Calculated properties

compound  case  functional  remark  result
BCl3 adsorbed on GaAs(110) with one OH on each top Ga and one H on each top As  coverage 0.74 per nm², intact  r2SCAN+rVV10  the surface is metastable, as it has a lower form; at best metastable, as a reacted form is lower in r2SCAN+rVV10  shortest bond from adsorbate B to surface O 1.47 Å; shortest hydrogen bond (O-H···Cl, from the surface's H to the acceptor) 2.43 Å; largest change in B-Cl bond length on adsorption 0.134 Å
BF3 on hydroxylated β-Ga2O3(010) carrying 5.8 on-top and 5.8 bridging OH groups per square nanometre  coverage 0.73 per nm², intact  r2SCAN+rVV10  a bond of the surface opens  shortest bond from adsorbate B to surface O 1.45 Å; shortest hydrogen bond (O-H···F, from the surface's H to the acceptor) 1.53 Å; largest change in B-F bond length on adsorption 0.124 Å